Calculations on ZrNbN2 [P-6m2, hexagonal] (+4.5% [11-20] uniaxial strain, lateral dimensions fixed) with PET-OMat-S (machine-learned potential) yield a minimum optical phonon frequency ω_min at the Γ point (imaginary modes negative) of 130.7 cm^-1.